r²SCAN gives SrHgCd (P63/mmc) a net magnetic moment μ of 0.00 μB per atom. r2SCAN+U gives trigonal potassium lithium chromium fluoride KLi2CrF6 (P-31m, trigonal) a net magnetic moment μ of 0.30 μB per atom. r2SCAN+U predicts that rhombohedral potassium manganese fluoride KMnF4 (R-3, rhombohedral) has a net magnetic moment μ of 0.67 μB per atom. r²SCAN predicts that monoclinic potassium niobium manganese hydride KNbMnH6 (C2/c, monoclinic) has a net magnetic moment μ of 0.00 μB per atom. r²SCAN gives monoclinic Fe2SeS3 (Pm, monoclinic) a net magnetic moment μ of 0.00 μB per atom. HSE06 gives monoclinic lithium holmium oxide LiHoO2 (P2_1/c, monoclinic) (remark: 4f moments left out) a net magnetic moment μ of 0.00 μB per atom. HSEsol gives monoclinic rubidium gold iodide RbAuI3 (C2/m, monoclinic) a net magnetic moment μ of 0.00 μB per atom. r²SCAN predicts that LiReN2 (P63/mmc) has a net magnetic moment μ of 0.00 μB per atom. rev-vdW-DF2 predicts that rhombohedral SbSBr (R-3m, rhombohedral) has a net magnetic moment μ of 0.00 μB per atom. r2SCAN+D3 gives monoclinic potassium antimonide KSb (P2_1/c, monoclinic) a net magnetic moment μ of 0.00 μB per atom. r²SCAN gives dhcp FeH a net magnetic moment μ of 1.29 μB per atom. Experiment gives FeH (ε' (double hcp), P63/mmc) a saturation moment per atom of 1.1 μB (0 K, approximate, x about 1). r2SCAN+rVV10 predicts that KClF2 (P4/mmm) has a net magnetic moment μ of 0.00 μB per atom. r²SCAN gives monoclinic LiCaC2N (C2/m, monoclinic) a net magnetic moment μ of 0.00 μB per atom. r²SCAN predicts that CuScP2Se6 (P31c) has a net magnetic moment μ of 0.00 μB per atom. r²SCAN predicts that monoclinic lead tin molybdenum sulfide PbSnMo2S6 (Pc, monoclinic) has a net magnetic moment μ of 0.00 μB per atom. r²SCAN gives triclinic K3FeTe2O9 (P-1, triclinic) (remark: the magnetic order is undecided) a net magnetic moment μ of 0.00 μB per atom. r²SCAN predicts that rhombohedral barium carbide BaC6 (R-3m, rhombohedral) has a net magnetic moment μ of 0.00 μB per atom. PBE gives tetragonal Sr-Pt-Hg compound SrPt2Hg2 (I4/mmm, tetragonal) a net magnetic moment μ of 0.00 μB per atom. r²SCAN gives tetragonal copper oxide Cu3O4 (I4_1/amd, tetragonal) a net magnetic moment μ of 0.43 μB per atom. r2SCAN+U predicts that zircon-type PrCrO4 (remark: 4f moments left out) has a net magnetic moment μ of 0.00 μB per atom. PBEsol predicts that orthorhombic yttrium cobalt silicide YCoSi2 (Cmcm, orthorhombic) has a net magnetic moment μ of 0.00 μB per atom. r²SCAN predicts that tetragonal calcium palladium phosphide CaPd2P2 (I4/mmm, tetragonal) has a net magnetic moment μ of 0.00 μB per atom. r²SCAN predicts that monoclinic mercury cadmium antimonide Hg3CdSb4 (Pc, monoclinic) has a net magnetic moment μ of 0.00 μB per atom. r²SCAN predicts that orthorhombic La-Gd-Ni-Au compound LaGdNiAu (Amm2, orthorhombic) has a net magnetic moment μ of 1.91 μB per atom. PBE gives tetragonal potassium copper manganese sulfide KCuMnS2 (I-4m2, tetragonal) a net magnetic moment μ of 0.00 μB per atom. HSE06 gives monoclinic Li6NBrCl2 (C2/m, monoclinic) a net magnetic moment μ of 0.00 μB per atom. HSEsol gives tetragonal cesium thallium tin bromide CsTlSnBr6 (P4_2/mmc, tetragonal) a net magnetic moment μ of 0.00 μB per atom. r²SCAN predicts that triclinic cesium nickel telluride Cs2NiTe2 (P-1, triclinic) has a net magnetic moment μ of 0.00 μB per atom. r²SCAN gives orthorhombic Ca-La-Ni compound CaLaNi10 (Immm, orthorhombic) a net magnetic moment μ of 0.35 μB per atom. r²SCAN predicts that monoclinic lithium technetium oxide LiTcO4 (P2/c, monoclinic) has a net magnetic moment μ of 0.00 μB per atom. r²SCAN gives hexagonal titanium nickel silicide Ti8Ni9Si2 (P-6m2, hexagonal) a net magnetic moment μ of 0.00 μB per atom. PBE gives tetragonal neodymium iridium silicide NdIrSi3 (I4mm, tetragonal) (remark: 4f moments left out) a net magnetic moment μ of 0.00 μB per atom.